We ran r²SCAN on an O atom (bonded to 1 In and 2 Ga; 3.29 Å from the defect) at an O vacancy (charge 0; the missing O was bonded to 1 Ga and 2 Zn; nearest metals Zn at 1.5 Å, Ga at 1.7 Å, Zn at 1.9 Å, Ga at 3.2 Å and In at 3.6 Å) in a-InGaZnO (In:Ga:Zn = 1:4:1) (remark: such values missed their lab check; a learned potential made the glass; includes a lasting rearrangement of the glass) and found that its nuclear quadrupole coupling constant C_Q of ¹⁷O is 6.04 MHz and its EFG tensor asymmetry is 0.18. When an O atom (bonded to 1 In and 2 Ga at 1.83 to 2.22 Å) in amorphous In-Ga oxide (In:Ga = 1:2) (defect-free, quenched sample 4) is calculated with r²SCAN (remark: such values missed their lab check; a learned potential made the glass), the nuclear quadrupole coupling constant C_Q of ¹⁷O is 4.04 MHz and the EFG tensor asymmetry is 0.64. When an O atom (bonded to 3 Ga; 3.29 Å from the defect) at an O vacancy holding one H (charge +1; as H on metal; the missing O was bonded to 3 Ga; nearest metals Ga at 1.8 Å, Ga at 2.1 Å, Ga at 2.9 Å, Ga at 3.1 Å and Ga at 3.7 Å) in amorphous Ga-Zn-O with Ga:Zn = 5:1 is calculated with LAK on r2SCAN geometries (remark: such values missed their lab check; a learned potential made the glass; includes a lasting rearrangement of the glass), the nuclear quadrupole coupling constant C_Q of ¹⁷O is 5.84 MHz. When an O atom (bonded to 1 In and 2 Ga; 3.53 Å from the defect) at interstitial H (charge -1; as H on metal; nearest metals In at 1.8 Å, In at 2.1 Å, Ga at 2.7 Å, Ga at 2.8 Å and In at 3.2 Å) in a-InGaZnO (In:Ga:Zn = 2:3:1) is calculated with r²SCAN (remark: such values missed their lab check; a learned potential made the glass; the structure isn't a minimum in HSE06; usually not the lowest form at this charge; includes a lasting rearrangement of the glass), the nuclear quadrupole coupling constant C_Q of ¹⁷O is 5.97 MHz and the EFG tensor asymmetry is 0.61. We ran HSE06 on r2SCAN geometries on an O atom (bonded to 1 Ga and 2 Zn; 3.19 Å from the defect) at interstitial H (charge -1; as a hydroxyl; nearest metals In at 2.4 Å, Zn at 2.4 Å, In at 2.5 Å, Ga at 2.6 Å and In at 3.1 Å) in a-InGaZnO (In:Ga:Zn = 3:2:1) (remark: such values missed their lab check; a learned potential made the glass; metals trap two of the electrons, and in HSE06 such forms are almost never as stable as charge +1; the sign means little, as η is near 1) and found that its nuclear quadrupole coupling constant C_Q of ¹⁷O is 4.30 MHz. We ran HSE06 on r2SCAN geometries on an O atom (bonded to 2 In and 1 Ga; 3.65 Å from the defect) at interstitial H (charge +1; as a hydroxyl; nearest metals Ga at 2.3 Å, Ga at 2.4 Å, Ga at 2.7 Å, Ga at 2.8 Å and In at 2.9 Å) in amorphous In-Ga-O with In:Ga = 1:1 (remark: such values missed their lab check; a learned potential made the glass) and found that its nuclear quadrupole coupling constant C_Q of ¹⁷O is 3.98 MHz. We ran r²SCAN on an O atom (of a hydroxyl; neighbours Ga at 2.03 Å (which has 3 O), Ga at 2.05 Å (5 O), Ga at 2.18 Å (5 O); H at 0.987 Å; 0.99 Å from the defect) at interstitial H (charge -1; as a hydroxyl; nearest metals Ga at 2.5 Å, Ga at 2.5 Å, Ga at 2.6 Å, Ga at 2.6 Å and Ga at 3.0 Å) in amorphous In-Ga-O with In:Ga = 1:5 (remark: such values missed their lab check; a learned potential made the glass; metals trap two of the electrons, and in HSE06 such forms are almost never as stable as charge +1) and found that its nuclear quadrupole coupling constant C_Q of ¹⁷O is -4.39 MHz and its EFG tensor asymmetry is 0.24. When an O atom (bonded to 4 In; 2.95 Å from the defect) at an O vacancy (charge 0; the missing O was bonded to 3 In; nearest metals In at 1.7 Å, In at 2.1 Å, In at 2.5 Å, In at 3.1 Å and In at 3.1 Å) in amorphous In-Ga-Zn oxide (In:Ga:Zn = 4:1:1) is calculated with r²SCAN (remark: such values missed their lab check; a learned potential made the glass; it may ionize in a larger cell; the sign means little, as η is near 1), the nuclear quadrupole coupling constant C_Q of ¹⁷O is -2.04 MHz and the EFG tensor asymmetry is 0.99. We ran HSE06 on r2SCAN geometries on an O atom (bonded to 3 In and 1 Zn at 1.98 to 2.18 Å) in amorphous In-Zn-O with In:Zn = 1:2 (quenched structure 3, no defects) (remark: such values missed their lab check; a learned potential made the glass) and found that its nuclear quadrupole coupling constant C_Q of ¹⁷O is -1.96 MHz. We ran r²SCAN on an O atom (bonded to 2 Ga and 1 Zn; 2.80 Å from the defect) at interstitial H (charge -1; as a hydroxyl; nearest metals Zn at 2.4 Å, Ga at 2.5 Å, Ga at 2.6 Å, Zn at 2.7 Å and Ga at 3.0 Å) in amorphous Ga-Zn-O with Ga:Zn = 1:1 (remark: such values missed their lab check; a learned potential made the glass; metals trap two of the electrons; includes a lasting rearrangement of the glass) and found that its nuclear quadrupole coupling constant C_Q of ¹⁷O is -4.97 MHz and its EFG tensor asymmetry is 0.28. We ran HSE06 on r2SCAN geometries on an O atom (bonded to 2 Ga and 1 Zn; 3.96 Å from the defect) at interstitial H (charge +1; as a hydroxyl; nearest metals Ga at 2.3 Å, Zn at 2.5 Å, Zn at 2.5 Å, Ga at 2.9 Å and Ga at 3.1 Å) in amorphous Ga-Zn-O with Ga:Zn = 2:1 (remark: such values missed their lab check; a learned potential made the glass) and found that its nuclear quadrupole coupling constant C_Q of ¹⁷O is 6.23 MHz. When an O atom (bonded to 1 Ga and 2 Zn; 3.10 Å from the defect) at an O vacancy holding one H (charge -1; as H on metal; the missing O was bonded to 1 Ga and 2 Zn; nearest metals Zn at 1.2 Å, Zn at 1.8 Å, Ga at 1.9 Å, Zn at 3.3 Å and Ga at 3.8 Å) in InGaZnO4 (amorphous, low density, 5.53 g/cm³) is calculated with r²SCAN (remark: such values missed their lab check; a learned potential made the glass; it may ionize in a larger cell; metals trap two of the electrons, and in HSE06 such forms are almost never as stable as charge +1), the nuclear quadrupole coupling constant C_Q of ¹⁷O is 5.18 MHz and the EFG tensor asymmetry is 0.68.